First-principles data

According to LAK on r²SCAN geometries, an H atom (neighbours Ga at 1.65 Å (which has 3 O), Zn at 1.94 Å (3 O); nearest O at 2.58 and 2.74 Å) at an O vacancy holding one H (charge 0; as H on metal; the missing O was bonded to 1 In, 1 Ga and 1 Zn; nearest metals Ga at 1.9 Å, Zn at 2.3 Å, In at 2.3 Å, Zn at 2.7 Å and In at 3.2 Å) in amorphous InGaZnO4 of low density (5.24 g/cm³) (remark: not checked against measurements; a learned potential made the glass; it may ionize in a larger cell; this form is never the stable one in HSE06) has an isotropic ¹H hyperfine coupling of 43.9 MHz, a principal ¹H hyperfine value (smallest in size) of 40.8 MHz, a principal ¹H hyperfine value (middle in size) of 42.3 MHz and a principal ¹H hyperfine value (largest in size) of 48.6 MHz. According to r²SCAN, an H atom (neighbours Ga at 1.54 Å (which has 3 O); nearest O at 2.24 and 2.62 Å) at an O vacancy holding one H (charge 0; as H on metal; the missing O was bonded to 2 Ga and 1 Zn; nearest metals Zn at 2.1 Å, In at 2.1 Å, In at 2.5 Å, Ga at 3.2 Å and Ga at 3.6 Å) in non-crystalline In–Ga–Zn oxide with [In]:[Ga]:[Zn] = 2:3:1 (remark: not checked against measurements; a learned potential made the glass; this form is never the stable one in HSE06) has an isotropic ¹H hyperfine coupling of 6.5 MHz, a principal ¹H hyperfine value (smallest in size) of 5.1 MHz, a principal ¹H hyperfine value (middle in size) of 5.4 MHz and a principal ¹H hyperfine value (largest in size) of 9.1 MHz. At the HSE06 on r²SCAN geometries level, an H atom (neighbours Ga at 1.65 Å (which has 5 O), Ga at 1.81 Å (3 O); nearest O at 2.45 and 2.54 Å) at an O vacancy holding one H (charge 0; as H on metal; the missing O was bonded to 3 Ga; nearest metals Ga at 1.7 Å, Ga at 1.8 Å, Ga at 1.9 Å, Ga at 3.3 Å and Ga at 3.3 Å) in amorphous form of Ga<sub>2</sub>O<sub>3</sub> (remark: not checked against measurements; a learned potential made the glass; this form is never the stable one in HSE06) shows an isotropic ¹H hyperfine coupling of 93 MHz, a principal ¹H hyperfine value (smallest in size) of 84.0 MHz, a principal ¹H hyperfine value (middle in size) of 88.0 MHz and a principal ¹H hyperfine value (largest in size) of 107 MHz. According to LAK on r²SCAN geometries, an H atom (no metal; nearest O at 2.31 and 2.46 Å) with the most spin in its sphere at an O vacancy holding two H (charge +1; as unbonded H and H on metal; the missing O was bonded to 3 Ga; nearest metals Ga at 1.7 Å, Ga at 2.1 Å, Ga at 2.5 Å, Ga at 3.0 Å and Ga at 3.4 Å) in a-Ga-Zn-O (cation ratio Ga:Zn = 5:1) (remark: a learned potential made the glass; this form is never the stable one in HSE06) has an isotropic ¹H hyperfine coupling of 1280 MHz, a principal ¹H hyperfine value (smallest in size) of 1275 MHz, a principal ¹H hyperfine value (middle in size) of 1281 MHz and a principal ¹H hyperfine value (largest in size) of 1284 MHz.